Formula & Symmetry & Method & Result \\
\hline
CsBiO₂ & C2/c & r2SCAN & electronic permittivity 3.61; lowest optical vibration at Γ 48 cm⁻¹; highest vibration at Γ, with the longitudinal shift 595 cm⁻¹ \\
TiPN₃ & Cc & r2SCAN & electronic permittivity 6.31; lowest optical vibration at Γ 177 cm⁻¹; highest vibration at Γ, with the longitudinal shift 1153 cm⁻¹ \\
TlBiS₂ & P6₃/mmc & r2SCAN & electronic permittivity 12.22; lowest optical vibration at Γ 28 cm⁻¹; highest vibration at Γ, with the longitudinal shift 248 cm⁻¹; mean frequency of the polar vibrations 63 cm⁻¹ \\
Pb2GeS4 & P21/c & r2SCAN & electronic permittivity 7.54 \\